## orthorhombic ordered Ba₂Hf₀.₅Zr₀.₅O₄ (Cmmm)
DFT-HSE06 results
ΔE_mix vs. I4/mmm Ba₂ZrO₄ and I4/mmm Ba₂HfO₄: -0.045 meV per atom